1. Hf2Ge8TaMoF32 in No. 2: r²SCAN+rVV10 volume 14 Å³ per atom
2. Ta10Ni2Rh3 in Pnnm: r2SCAN volume 16 Å³ per atom